| Crystal | System | Functional | Remark | E_a from the adsorbed reactant [eV] |
|---|---|---|---|---|
| the reaction CCHCHCHC* → CHCHC* + CHC* on Si-terminated Mo3Si(110) | - | optB88-vdW//rev-vdW-DF2 | the same calculation in rev-vdW-DF2 missed its lab check | 1.30 |
| dissociation of adsorbed MoCl2 into adsorbed MoCl and Cl on C-precovered Mo(110) (5.3 C atoms per nm²) | in-plane cell area 1.12 nm² | RPBE//rev-vdW-DF2 | the surface itself rearranges; the layer has a lower arrangement that the search missed; the layer rearranges into a higher form than its reference, and a lower one may exist | 0.02 |
| SiClI* decomposition to SiCl* + I* on the Si termination of C49-TiSi2(021) in the a < c < b cell setting | - | rev-vdW-DF2 | this method missed its lab check; the saddle is mainly another motion than the bond's breaking | 0.17 |
| the reaction NH2* → NH* + H* on Si-terminated hexagonal MoSi2(10-11) | - | optB88-vdW//rev-vdW-DF2 | the same calculation in rev-vdW-DF2 missed its lab check | 1.39 |
| Ir–CH2CCH2 bond cleavage in adsorbed Ir(CH2CCH2), giving Ir* + CH2CCH2*, on Ir(211) | - | RPBE//rev-vdW-DF2 | - | 0.89 |
| dissociation of adsorbed Ru(CH2C(CH)CH2) into Ru* and CH2C(CH)CH2* on Ru(10-11) | - | r2SCAN+rVV10//rev-vdW-DF2 | the same calculation in rev-vdW-DF2 missed its lab check; the saddle is mainly another motion than the bond's breaking | 0.89 |
| CHCHC* dissociation to CCHC* + H* over Si-terminated TiSi(210) (lattice constants b < c < a) | - | rev-vdW-DF2 | this method missed its lab check | 1.13 |
| the reaction NO* → N* + O* on Si-terminated tetragonal WSi2(112) | - | r2SCAN+rVV10//rev-vdW-DF2 | the same calculation in rev-vdW-DF2 missed its lab check; the surface itself rearranges | 0.24 |